Pb$_3$SeTe$_2$ (Pmmn, #59) was studied in hybrid DFT (HSE06), where its calculated E$_{gap}$ equals 1.01 eV.
A (100) film of PdAg$_3$ intermetallic (t$_{film}$ ≈ 12 Å, surface ∥ parent {0001}_hex) was studied in hybrid DFT (HSE06), where its calculated E$_{gap}$ equals 0.00 eV.
Within HSEsol+SOC, the Mg$_2$Se$_4$TeZn$_3$ (11$\bar{2}$0) surface (R3m, #160) (6.2 Å thick film) is found to have a calculated E$_{gap}$ of 2.87 eV.
The (001) surface of VMo11 (Immm) (13.2 Å film) was studied in HSEsol, where its calculated E$_{gap}$ equals 0.00 eV.
Within hybrid DFT (HSE06), a (010) slab of InAu$_2$SnBi intermetallic (C2/m, #12) (4.4 Å thick film) is found to have a calculated E$_{gap}$ of 0.00 eV.
the Cl$_2$H$_3$Rb$_5$ (010) surface (C2/m, #12) (6.5 Å thick film) was studied in HSE12s (remark: doubtful: the cells may differ in a second way, such as a distortion that only some of them made, so their differences needn't come from the stated change), where its calculated E$_{gap}$ equals 3.36 eV.
Within TASK, a (100) slab of barium gold zinc silicide (BaAuZn$_2$Si) (I4mm, #107) (4.4 Å thick film) is found to have a calculated E$_{gap}$ of 0.00 eV.
Within DFT (r2SCAN), a (001) slab of Ca$_4$IrCu intermetallic (C2/c, #15) (8.0 Å thick film) is found to have a calculated E$_{gap}$ of 0.00 eV.